Computed values

Crystal; Case; Method; Average electron effective mass [m0]; experimental value
3C-SiC; -; DFT (PBE); 0.29; electron mass 0.31 m_e (zincblende)
hexagonal La2O2S; +2.4% isotropic strain within the (0001) plane; DFT (PBEsol); 0.93; -